| Formula | Space group | System | Theory | Remark | Work function [eV] |
|---|---|---|---|---|---|
| Cu2Al3 | P-3m1 | free-standing 1 nm thick (0001) film, 10 atomic layers, both faces Al-terminated and cut 0.95 Å above the next Cu layer | PBEsol on rescaled r2SCAN geometries | this method missed its lab check on elements' work functions | 4.21 |
| cubic PtAl2 | Fm-3m | suspended (110)-oriented film, 1.88 nm in thickness,, thickness of 9 atomic planes | r2SCAN | this method missed its lab check on elements' work functions | 4.58 |